Calculated properties

| crystal | space group | system | method | remark | result |
|---|---|---|---|---|---|
| K2Cd2O3 | P21/c | holes | r²SCAN+SOC | The undoped crystal's own electrons and holes change the coefficient by 10 μV/K or more up to 10¹⁸ per cm³ at 900 K, and the second set's often at heavier doping and lower temperature too. Those values hang on the gap, and on giving electrons and holes the same relaxation time. r2SCAN usually makes a gap too narrow. HSE06 gives these bands a gap of 1.93 eV | Seebeck coefficient α for a doping density of 1e+18/cm³ at 600 K 727 μV/K; Seebeck coefficient α for a doping density of 1e+19/cm³ at 600 K 530 μV/K; Seebeck coefficient α for a doping density of 1e+20/cm³ at 600 K 336 μV/K; Seebeck coefficient α for a doping density of 1e+21/cm³ at 600 K 162 μV/K |
| AlCuLa2S5 | #36 | holes | r²SCAN+SOC | - | Seebeck coefficient α for a doping density of 1e+18/cm³ at 600 K 634 μV/K; Seebeck coefficient α for a doping density of 1e+19/cm³ at 600 K 436 μV/K; Seebeck coefficient α for a doping density of 1e+20/cm³ at 600 K 248 μV/K; Seebeck coefficient α for a doping density of 1e+21/cm³ at 600 K 110 μV/K |
| GaAg2BS4 | #82 | holes | HSE06+SOC | - | Seebeck coefficient α for a doping density of 1e+18/cm³ at 600 K 732 μV/K; Seebeck coefficient α for a doping density of 1e+19/cm³ at 600 K 534 μV/K; Seebeck coefficient α for a doping density of 1e+20/cm³ at 600 K 339 μV/K; Seebeck coefficient α for a doping density of 1e+21/cm³ at 600 K 168 μV/K |
| potassium pentavanadate (K3V5O14) | #157 | electrons | HSE06+SOC | - | Seebeck coefficient α for a doping density of 1e+18/cm³ at 600 K -749 μV/K; Seebeck coefficient α for a doping density of 1e+19/cm³ at 600 K -551 μV/K; Seebeck coefficient α for a doping density of 1e+20/cm³ at 600 K -353 μV/K; Seebeck coefficient α for a doping density of 1e+21/cm³ at 600 K -158 μV/K |
| BaGeOF4 | Pbcm | holes | HSE06+SOC | - | Seebeck coefficient α for a doping density of 1e+18/cm³ at 600 K 747 μV/K; Seebeck coefficient α for a doping density of 1e+19/cm³ at 600 K 549 μV/K; Seebeck coefficient α for a doping density of 1e+20/cm³ at 600 K 349 μV/K; Seebeck coefficient α for a doping density of 1e+21/cm³ at 600 K 143 μV/K |
| AlInS3 | #36 | holes | HSE06+SOC | - | Seebeck coefficient α for a doping density of 1e+18/cm³ at 600 K 752 μV/K; Seebeck coefficient α for a doping density of 1e+19/cm³ at 600 K 554 μV/K; Seebeck coefficient α for a doping density of 1e+20/cm³ at 600 K 357 μV/K; Seebeck coefficient α for a doping density of 1e+21/cm³ at 600 K 173 μV/K |
| ZnNdPO | #166 | electrons | HSE06 hybrid DFT | - | Seebeck coefficient α for a doping density of 1e+18/cm³ at 600 K -682 μV/K; Seebeck coefficient α for a doping density of 1e+19/cm³ at 600 K -484 μV/K; Seebeck coefficient α for a doping density of 1e+20/cm³ at 600 K -289 μV/K; Seebeck coefficient α for a doping density of 1e+21/cm³ at 600 K -110 μV/K |
| rhombohedral lithium indium phosphate | - | holes | HSE06+SOC | The holes are so heavy that they may hop rather than move in bands, which the calculation assumes | Seebeck coefficient α for a doping density of 1e+18/cm³ at 600 K 806 μV/K; Seebeck coefficient α for a doping density of 1e+19/cm³ at 600 K 608 μV/K; Seebeck coefficient α for a doping density of 1e+20/cm³ at 600 K 410 μV/K; Seebeck coefficient α for a doping density of 1e+21/cm³ at 600 K 212 μV/K |
| MgSnTeO6 | P321 | electrons | HSE06+SOC | - | Seebeck coefficient α for a doping density of 1e+18/cm³ at 600 K -444 μV/K; Seebeck coefficient α for a doping density of 1e+19/cm³ at 600 K -251 μV/K; Seebeck coefficient α for a doping density of 1e+20/cm³ at 600 K -92 μV/K |
| Ni2In-type calcium hydride | #194 | holes | r²SCAN+SOC | - | Seebeck coefficient α for a doping density of 1e+18/cm³ at 600 K 476 μV/K; Seebeck coefficient α for a doping density of 1e+19/cm³ at 600 K 280 μV/K; Seebeck coefficient α for a doping density of 1e+20/cm³ at 600 K 106 μV/K |
| titanium trisulfide (TiS3) | #63 | electrons | HSE06+SOC | - | Seebeck coefficient α for a doping density of 1e+18/cm³ at 600 K -598 μV/K; Seebeck coefficient α for a doping density of 1e+19/cm³ at 600 K -400 μV/K; Seebeck coefficient α for a doping density of 1e+20/cm³ at 600 K -210 μV/K; Seebeck coefficient α for a doping density of 1e+21/cm³ at 600 K -72 μV/K |
| cubic cesium lead trifluoride | #221 | holes | HSE06+SOC | - | Seebeck coefficient α for a doping density of 1e+18/cm³ at 600 K 444 μV/K; Seebeck coefficient α for a doping density of 1e+19/cm³ at 600 K 252 μV/K; Seebeck coefficient α for a doping density of 1e+20/cm³ at 600 K 94 μV/K |